{"compound": "reaction Zr(MeCp)* → Zr(cyclo[C(CH2)CHCHCHCH])* + H* on Si-terminated ZrSi2(021) (axes c < a < b)", "method": "r2SCAN+rVV10//rev-vdW-DF2", "remark": "this method puts whole depositions too far uphill", "reaction energy (each species adsorbed separately) [eV]": -0.20}
{"compound": "bare W(110)", "system": "reaction Mo(CO)6 → Mo(CO)5* + CO* at a full inhibitor layer of pyrrole (bound by pyrrole → C4H4N* + ½ H2; 4.7 per nm²), less one molecule per cell,, 1.48 nm² cell", "method": "optB88-vdW//r2SCAN+rVV10", "remark": "not checked against measurements", "reaction energy (from the separated reactants to the adsorbed products) [eV]": -1.46}